{"compound": "CoCp2 adsorbed on bare Si0.5Ge0.5(100), with buckled dimers (p(2×2))", "system": "undissociated, 0.82 molecules/nm²", "method": "r2SCAN+rVV10", "remark": "partly dissociated, with a bond stretched by over 18%; one random arrangement of the alloy", "length of the shortest adsorbate-to-surface Co-Ge bond [Å]": 2.35, "length of the shortest adsorbate-to-surface C-Si bond [Å]": 1.97, "maximum change in Co–C bond length upon adsorption [Å]": 1.432, "largest Δd(C-C) on adsorption [Å]": 0.063, "maximum change in C–H bond length upon adsorption [Å]": 0.016}
{"compound": "amorphous InGaZnO4 (cooled at 270 K/ps)", "system": "Ga atom (neighbours O at 1.85, 1.86, 1.86 and 1.93 Å; nearest metal In at 3.05 Å; 2.41 Å from the defect) at an O vacancy (charge +2; the missing O was bonded to 1 In and 2 Ga; nearest metals Ga at 2.1 Å, In at 2.2 Å, Ga at 2.4 Å, Zn at 3.0 Å and Ga at 3.0 Å)", "method": "r²SCAN", "remark": "such values missed their lab check; a learned potential made the glass; includes a lasting rearrangement of the glass", "⁷¹Ga QCC (C_Q) [MHz]": 33.1, "EFG asymmetry parameter η": 0.17}
{"compound": "amorphous Ga2O3", "system": "Ga atom (bonded to 5 O; 3.32 Å from the defect) at interstitial H (charge -1; as H on metal; nearest metals Ga at 1.5 Å, Ga at 3.0 Å, Ga at 3.1 Å, Ga at 3.1 Å and Ga at 3.2 Å)", "method": "LAK on r2SCAN geometries", "remark": "such values missed their lab check; a learned potential made the glass; usually not the lowest form at this charge", "⁷¹Ga QCC (C_Q) [MHz]": 14.5}
{"compound": "bare Mo(110)", "system": "MoO2Cl2 adsorbed on a full inhibitor layer of (diethylamino)trimethylsilane (bound by SiMe3(NEt2) → C4H10N* + SiC3H9*; 1.3 per nm²), 1.54 nm² cell, gas at 10 Pa", "method": "transition-state theory on optB88-vdW//r2SCAN+rVV10", "remark": "not checked against measurements; with estimated vibrations", "log10(equilibrium coverage) of the molecularly adsorbed species at 400 °C, as a fraction of sites and with reactions neglected": -5.7}
{"compound": "a-Al2O3 on a-InGa3Zn2O8", "system": "Zn atom (bonded to 5 O at 1.90 to 2.12 Å; 3.6 Å into the amorphous InGa3Zn2O8 from the interface) in a stack", "method": "HSE06 ΔSCF", "remark": "atoms' shifts narrowly missed their lab check; one small model of the interface", "ΔEB(Zn 2p) referenced to the average line position inside the a-InGa3Zn2O8 layer [eV]": 0.05}
{"compound": "[Fe(H2O)6]³⁺(aq) + H2PO2⁻(aq) ⇌ [Fe(H2PO2)(H2O)5]²⁺(aq) + H2O", "system": "ligand, in any protonation state: hypophosphite", "method": "r2SCAN-D4/SMD//B3LYP-D4 with 12 explicit outer waters", "remark": "the same calculation in ωB97M-V/SMD missed its lab check; the method's mean absolute error on like measurements is 1.9 log units", "decadic logarithm of the complexation constant at 25 °C": 3.6}
{"compound": "the reaction Al(acac)(CH3)* → Al(CH3)* + acac* on Rh(111)", "system": "acac: acetylacetonate", "method": "harmonic transition-state theory on optB88-vdW//rev-vdW-DF2", "remark": "the same calculation in rev-vdW-DF2 missed its lab check on barriers", "log10 of the forward rate constant in s⁻¹ at 200 °C": -0.1, "log10 of the forward rate constant in s⁻¹ at 300 °C": 2.3, "log10 of the forward rate constant in s⁻¹ at 400 °C": 4.0, "lg(k_rev/s⁻¹) at 300 °C, site-normalised, unit coverages": 10.6}
{"compound": "bare Co(0001)", "system": "ordered monolayer of the carboxylic acid C12H24O2 (R-COOH → RCOO* + ½ H2, R = undecyl), 5.44 molecules per nm², 2 per cell", "method": "rev-vdW-DF2", "no. of gauche bonds in tails [per cell]": 0, "mean molecule–substrate bond count [per molecule]": 2, "average length of the bonds between the molecule's oxygen and surface cobalt [Å]": 1.98}
{"compound": "non-crystalline In–Ga–Zn oxide with [In]:[Ga]:[Zn] = 2:1:2", "system": "O atom (bonded to 2 In and 2 Zn at 1.99 to 2.22 Å), quenched sample no. 3, free of defects", "method": "LAK on r2SCAN geometries", "remark": "such values missed their lab check; a learned potential made the glass", "C_Q(¹⁷O) [MHz]": 3.32}
{"compound": "Sr/Mo co-substituted Pca2₁ ZrO2 (Sr on 3.12% of cation sites, Mo on 3.12% of cation sites)", "system": "0 GPa, Zr30SrMoO64 quasirandom supercell, single configuration", "method": "r²SCAN", "remark": "not checked against measurements", "calculated bandgap energy (counting any defect levels) [eV]": 2.21}
{"compound": "near-interface regular Hf–O bond, a-HfO2 on a-InGa3Zn2O8", "system": "1.7 Å into the amorphous HfO2 from interface 1, total charge 0, reaction: Hf-O + H2 → Hf-H + H-O", "method": "r²SCAN", "remark": "one path at one site in one model; only H's modes are counted; not checked against measurements", "change in forward barrier height due to zero-point energy, for hydrogen [eV]": -0.013, "ZPE correction to Ea,fwd with D in place of H [eV]": -0.009, "zero-point energy correction to the reverse barrier for hydrogen [eV]": -0.138, "zero-point contribution to the barrier of the back reaction with deuterium [eV]": -0.097, "ZPE(final state) − ZPE(initial state), H isotope [eV]": 0.124, "zero-point energy correction to the reaction energy, with deuterium [eV]": 0.088}
{"compound": "gas-phase reaction HfCpMe3 → HfCpMe2 + Me", "method": "a collision-limit estimate on ωB97M(2)//PBE0-D3(BJ)", "remark": "not checked against measurements", "log10 of the upper limit to the high-pressure-limit rate constant (s⁻¹) at 200 °C": -17.4, "log10 of the upper limit to the high-pressure-limit rate constant (s⁻¹) at 300 °C": -11.0, "log10 of the upper limit to the high-pressure-limit rate constant (s⁻¹) at 400 °C": -6.6}
{"compound": "Al3Pd2", "space_group": "P-3m1", "system": "palladium-on-aluminum antisite, Wyckoff multiplicity 2, site symmetry 3m.", "method": "PBEsol + dilute-defect thermodynamics", "remark": "not checked against measurements", "effective formation energy at 300 °C in the stoichiometric crystal [eV]": 2.37, "Arrhenius formation energy at 300 °C in Al-rich material (0.2 at.% excess Al) [eV]": 2.99, "Arrhenius formation energy at 300 °C in Pd-rich material (0.2 at.% excess Pd) [eV]": 1.59}
{"compound": "otherwise Cl-terminated Si(001)-2×1", "system": "band of the bend of SeH bonded to Si (one mode per cell) at the reacting site after the step H2Se(g) → SeH* + H* (at the two atoms of one dimer (bare Si and bare Si)), A_cell = 2.4 nm²", "method": "GGA-PBEsol", "remark": "not checked against measurements; the product may have lower forms; rough, from few k-points", "sum of the two in-plane components of the infrared intensity per cell [km/mol]": 68}
{"compound": "V_O + 2H near the interface of a-Al2O3 on bixbyite In2O3(001)", "system": "2.4 Å from interface 1, on the bixbyite In2O3 side", "method": "HSE", "remark": "one site in one model; the passivant doesn't stay bonded at the defect; a nearby site is lower; a lower state of another sort isn't counted; its depth differs with its charge; not checked against measurements", "passivation energy (negative if exothermic) referenced to molecular H2, for EF at mid-gap in bixbyite In2O3 [eV]": -2.26}
{"compound": "CH2CCHC(CH2)O_ad → CH2C(O)CHCCH_ad + H_ad on the (010) facet of ScSi terminated by both Sc and Si (axis lengths c < a < b)", "method": "r2SCAN+rVV10//rev-vdW-DF2", "remark": "the same calculation in rev-vdW-DF2 missed its lab check", "activation energy from the adsorbed reactant [eV]": 1.20}
{"compound": "amorphous HfO2 film surface with an areal OH density of 6.7/nm²", "system": "(cyclopentadienyl)tris(dimethylamido)hafnium adsorbed on a full inhibitor layer of pyrrole (bound by pyrrole + OH* → C4H4N* + H2O; 3.3 per nm²), less one molecule per cell,, slab cell with a surface area of 1.19 nm²", "method": "r2SCAN+rVV10", "remark": "not checked against measurements; one patch of a glass that a learned potential made", "molecular adsorption energy, E(surface + molecule) − E(surface) − E(molecule) [eV]": -1.38}
{"compound": "tetragonal (P42/nmc) phase of HfO2 doped with Ca on 3.12% of cation sites, with 1.56% of the O sites vacant for charge compensation", "system": "in-plane lattice fixed to the polar phase's (111) plane at -1% biaxial strain, most stable orientation of this phase, one Hf31CaO63 special quasirandom structure", "method": "LDA", "remark": "the same calculation in r2SCAN+rVV10 missed its lab check; the tetragonal cell is distorted, and is tetragonal only on average", "relative energy with respect to the ferroelectric Pca2_1 film [meV per formula unit]": 36.4}
{"compound": "(-6 6 5)//(1 -1 -3) asymmetric tilt boundary between CsCl-type RuAl grains misoriented by 34.3° about [110]", "method": "GGA-PBEsol", "remark": "not checked against measurements", "GB energy [J m-2]": 1.8}
{"compound": "perovskite SrTiO3/SrHfO3 (111) superlattice", "system": "1/3 cation-layer stacking, stress-free, P21/c symmetry, apc ≤ bpc ≤ cpc", "method": "LDA", "remark": "not checked against measurements", "a-axis length [Å]": 3.985, "lattice parameter b [Å]": 3.998, "unit-cell edge length c [Å]": 3.998, "formula-unit volume [Å³]": 63.69, "mean bridging-anion bond angle between neighbouring octahedra [°]": 158.3, "maximum angular distortion of the unit cell from 90° [°]": 0.1}
{"compound": "gas-phase abstraction Ru(CH3)Cp(CO)2 + H → Ru(CH2)Cp(CO)2 + H2", "method": "ωB97M-V//ωB97X-D3(BJ)", "remark": "this method missed its lab check on transition metals' reaction enthalpies", "enthalpy of reaction at 298 K [kJ mol⁻¹]": -15.3, "reaction Gibbs energy ΔrG at 100 °C and 1 bar [kJ mol⁻¹]": -27.3, "reaction Gibbs energy ΔrG at 200 °C and 1 bar [kJ mol⁻¹]": -30.8, "reaction Gibbs energy ΔrG at 300 °C and 1 bar [kJ mol⁻¹]": -34.3, "reaction Gibbs energy ΔrG at 400 °C and 1 bar [kJ mol⁻¹]": -38.0}
{"compound": "substitutional Mn on Si sites at the (011) twin boundary of MnP-type NiSi", "system": "area per solute atom of 0.66 nm²", "method": "GGA-PBEsol", "remark": "not checked against measurements", "Rice-Wang ΔW_sep per solute, most favorable free-surface site on either side of the fracture (< 0 embrittling) [eV]": -0.42}
{"compound": "reaction C2H6NO2⁺(aq) ⇌ C2H5NO2(aq) + H⁺(aq)", "system": "ligand, in any protonation state: acetohydroxamate", "method": "r2SCAN-D4/SMD//B3LYP-D4 with no outer waters and a literature proton hydration energy", "remark": "the same calculation in ωB97M-V/SMD missed its lab check; the method's mean absolute error on like measurements is 3.4 log units", "acid dissociation constant (pKa) at 25 °C": -5.4}
{"compound": "bare W(110)", "system": "reaction Ru(EtCp)2 → Ru(EtCp)* + EtCp* (Ru(EtCp)2 = bis(ethylcyclopentadienyl)ruthenium) at a full inhibitor layer of butylphosphonic acid (bound by BuPO3H2 → PC4H10O3* + ½ H2; 5.4 per nm²), less one molecule per cell,, 1.48 nm² cell, gas at 10 Pa", "method": "transition-state theory on rev-vdW-DF2//r2SCAN+rVV10", "remark": "not checked against measurements; from a constrained structure, not a true saddle; the inhibitors move aside, over an unknown barrier; the reference layer relaxed to a lower form; with estimated vibrations", "log10 k_fwd (k_fwd in s⁻¹, adsorbed reactant) at 250 °C": -79.1}
{"compound": "Tl5Y3", "space_group": "Cmcm", "system": "crystal structure from r2SCAN, cell edges b, a, c in order of increasing length", "method": "HSE06 + Boltzmann transport with a constant mean free path", "remark": "the same calculation in r2SCAN missed its lab check", "apparent carrier concentration from the magnitude of the mean Hall coefficient at 295 K [×10²² cm⁻³]": 2.20, "Hall mobility per nm of mean free path at 295 K [cm2/V·s]": 1.20}
{"compound": "non-crystalline MgSiO3", "system": "reaction Mg-O + HF → Mg-F + H-O of one molecule with one Mg-O bond, at one 3.05 Å bond picked as typical, with the attacked Mg bonded to 5 O, and the leaving O to 2 Si at angles of 77° and 149° to the bond, with the molecule beside it, before it reacts", "method": "r2SCAN+rVV10", "remark": "a learned potential made the glass; other bonds change too", "Mg···O separation of the attacked centre and the leaving atom [Å]": 2.95, "interatomic distance from the attacked Mg center to the F of the reacting molecule [Å]": 1.99, "r(F_mol···H_transferred) [Å]": 1.03, "distance between the leaving O and the transferred H [Å]": 2.69}
{"compound": "wurtzite AlN alloyed with Zn and Ti at 16.7% and 16.7% of the cation sites, respectively", "system": "(0001) film, -2% biaxial strain, one Al32Zn8Ti8N48 SQS, single-domain", "method": "r2SCAN+rVV10", "remark": "not checked against measurements", "stress-form piezoelectric constant (e33) [C m⁻²]": 1.10, "stress-form piezoelectric constant (e31) [C m⁻²]": -0.66, "stress-form piezoelectric constant (e15) [C m⁻²]": -0.37, "e31,f [C m⁻²]": -1.06}
{"compound": "cubic SiC (3C, F-43m) with 6.25% of the silicon atoms replaced by tellurium (3.0×10²¹ cm⁻³)", "system": "periodically repeated neutral dopants, lattice constants fixed at the undoped r2SCAN values, no SOC", "method": "LAK on r2SCAN geometries", "remark": "not checked against measurements", "calculated undoped host band gap [eV]": 2.134}
{"compound": "Ni2Si (dinickel silicide)", "space_group": "Pnma", "system": "(100) face, outer planes as cut: Si/Si/Ni/Ni at depths of 0.0/0.4/0.6/1.2 Å, axes: 5.0 × 3.7 × 7.0 Å", "method": "rev-vdW-DF2", "remark": "not checked against measurements", "specific surface energy (at mid-range chemical potentials) [J m-2]": 2.25, "specific surface energy (Si-poor limit) [J m-2]": 2.51, "specific surface energy (Si-rich limit) [J m-2]": 1.99}
{"compound": "one Hf atom on free-standing monolayer 1T-SnS2 with one S vacancy in the upper face", "method": "RPBE on r2SCAN+rVV10 geometries", "remark": "the same calculation in r2SCAN+rVV10 missed its lab check; a lower state that displaces an atom of the sheet isn't counted", "E_sheet + E_free atom − E_sheet+atom at the most stable site [eV]": 8.82, "energy of the lowest-energy site referenced to the adatom on the pristine sheet [eV]": -2.82}
{"compound": "antifluorite diiridium phosphide", "system": "r²SCAN geometry", "method": "PBEsol + Boltzmann transport with a constant mean free path", "remark": "not checked against measurements; the lattice has imaginary phonons at 295 K in one or more functionals", "three-axis average of the transverse orbital MR at a field-mean free path product of 100 T nm [%]": 0.44, "three-axis average of the transverse orbital MR at a field-mean free path product of 1000 T nm [%]": 16, "three-axis-averaged longitudinal orbital magnetoresistance at Bλ = 100 T·nm [%]": 0.12, "three-axis-averaged longitudinal orbital magnetoresistance at Bλ = 1000 T·nm [%]": 2.8}
{"compound": "non-crystalline In–Ga–Zn oxide with [In]:[Ga]:[Zn] = 3:1:1", "system": "O atom (bonded to 3 In at 2.07 to 2.13 Å), quenched sample no. 1, free of defects", "method": "r²SCAN", "remark": "such values missed their lab check; a learned potential made the glass", "C_Q(¹⁷O) [MHz]": -3.64, "EFG asymmetry parameter η": 0.83}